HSE06 hybrid DFT gives magnesium mercury cadmium sulfide (Mg$_2$HgCdS$_4$) in I-42m a theoretical band gap of 2.58 eV.
r2SCAN meta-GGA gives the (001) surface of GdRu4Sn4Sb2 in I-42m a work function of 4.80 eV.
r2SCAN meta-GGA gives niobium molybdenum silicide (NbMo$_2$Si$_6$) in I4/mmm a density of 6.08 g/cm³, an energy above competing phases of 41 meV/atom, a cohesive energy of 5.52 eV/atom and a states at Fermi level of 0.20 per eV per atom.
r2SCAN meta-GGA predicts that yttrium selenide (Y$_3$Se$_2$) in Pnma has a formation energy of -1.53 eV/atom.